Calculations on rhombohedral Hg<sub>3</sub>Ga<sub>2</sub>S<sub>6</sub> (R3, rhombohedral) (element: S, hole: whole) with r2SCAN, with a whole hole yield a first-inflection energy of the sulfur K absorption edge with a full 1s core hole of 2470.9 eV, a position of the lowest-energy peak in the sulfur K-edge X-ray absorption spectrum calculated with a full 1s core hole of 2471.5 eV, a cross-section σ at the first sulfur K-edge NEXAFS peak with a full 1s hole of 0.166 Mb and a position of the sulfur K-edge absorption maximum in the full core-hole (FCH) approximation of 2471.5 eV.